{"compound": "L12 AuCu3", "space_group": "#221", "method": "DFT-LDA", "lowest ω_opt(Γ) (< 0 if imaginary) [cm-1]": 127.6}
{"compound": "cubic calcium metagermanate perovskite", "method": "r²SCAN", "lowest ω_opt(Γ) (< 0 if imaginary) [cm-1]": 134.5, "relative permittivity ε_r (electronic contribution, averaged over directions)": 3.948, "directionally averaged long-wavelength refractive index": 1.987, "birefringence Δn (n_e − n_o)": 0.000}
{"compound": "NbRuMo2", "space_group": "#216", "method": "PET-OMAD-S (machine-learned potential)", "lowest ω_opt(Γ) (< 0 if imaginary) [cm-1]": 135.9}
{"compound": "PdSiS3", "space_group": "#12", "method": "rVV10", "lowest ω_opt(Γ) (< 0 if imaginary) [cm-1]": 52.40}
{"compound": "LaCuO3", "space_group": "R-3c", "system": "-1.5% biaxial strain in the (10-10) plane", "method": "GGA-PBEsol", "lowest ω_opt(Γ) (< 0 if imaginary) [cm-1]": 72.56}
{"compound": "chalcopyrite zinc silicon nitride", "system": "biaxially strained by -1% in the (110) plane", "method": "HSE", "lowest ω_opt(Γ) (< 0 if imaginary) [cm-1]": 188.4}
{"compound": "TiRu2Al3", "space_group": "#123", "method": "PET-OMat-S (machine-learned potential)", "lowest ω_opt(Γ) (< 0 if imaginary) [cm-1]": 111.7}
{"compound": "Ba3SrC8", "space_group": "C2", "system": "+1.8% shear strain between [100] and [010]", "method": "PET-OMAD-S+D3(BJ) (machine-learned potential)", "lowest ω_opt(Γ) (< 0 if imaginary) [cm-1]": 50.22}
{"compound": "ordered CuIn0.2Al0.8", "space_group": "#123", "method": "GGA-PBEsol", "lowest ω_opt(Γ) (< 0 if imaginary) [cm-1]": 32.77}
{"compound": "CsK2TlCl4", "space_group": "#10", "method": "r2SCAN+D4", "lowest ω_opt(Γ) (< 0 if imaginary) [cm-1]": 31.54, "relative permittivity ε_r (electronic contribution, averaged over directions)": 2.655, "directionally averaged long-wavelength refractive index": 1.629}
{"compound": "LaLiOSe", "space_group": "#129", "method": "GGA-PBEsol", "lowest ω_opt(Γ) (< 0 if imaginary) [cm-1]": 72.48, "relative permittivity ε_r (electronic contribution, averaged over directions)": 5.746, "directionally averaged long-wavelength refractive index": 2.397, "birefringence Δn (n_e − n_o)": -0.081}
{"compound": "ordered Hf0.75Zr0.25O2", "space_group": "#115", "method": "GGA-PBEsol", "lowest ω_opt(Γ) (< 0 if imaginary) [cm-1]": 34.03, "lattice thermal conductivity at room temperature, averaged over x, y and z [W m-1 K-1]": 3.433, "κ_lat ⊥ c at room temperature [W m-1 K-1]": 3.712, "directionally averaged lattice thermal conductivity at room temperature without isotope scattering [W m-1 K-1]": 3.436}